tetragonal CsRbTe [No. 129], +3% equibiaxial strain in (001), other strain components zero | PBEsol+D3(BJ)-ATM | energy relative to the unstrained cell 8.247 meV/atom | mean in-plane stress, positive in tension 0.829 GPa
Be4TeO3 [P-43m] | RPA@r2SCAN | formation energy -1.65 eV/atom